First-principles data

* a-SiO2 with free OH (reconstructed) + 5.5 HF nm⁻², recoil ejection of SiF2 from the surface, recoil group: whole SiF2, direction: outward normal, Si-O bonds to surface: 2, depth of group's Si below highest atom: 2.10 Å, cell: 1.45 nm², temperature: 0 K: RPBE on r2SCAN geometries (remark: not checked against measurements; a learned potential made the glass) energy to remove a neutral SiF2 fragment to infinity without any relaxation 9.28 eV
* osmium [P6_3/mmc], fluorine hopping between interstitial positions: DFT-r2SCAN (remark: not checked against measurements; reaching this path from the most stable site may cost more) migration energy for three-dimensional diffusion excluding zero-point energy 1.46 eV, Em (3D diffusion, with ZPE) 1.43 eV
* monoclinic hafnium oxide, Nb_Hf-N_i pair, most stable configuration of each charge state: DFT-HSE06 (remark: the pair may not be bound; not checked against measurements) (2+/3+) level relative to the valence band maximum 1.59 eV, pressure coefficient of the (+3/+2) transition level relative to the valence band maximum -9 meV/GPa, pressure dependence of the (+3/+2) level depth below EC, d(EC − ET)/dP 10 meV/GPa
* amorphous InGaZnO4 generated with a cooling rate of 3 K/ps, O atom (bonded to 2 Ga and 1 Zn at 1.84 to 2.13 Å), quenched, defect-free, sample ID 6: DFT-r2SCAN (remark: such values missed their lab check; a learned potential made the glass; the sign means little, as η is near 1) ¹⁷O quadrupole coupling constant (C_Q) -5.32 MHz, ηQ 0.93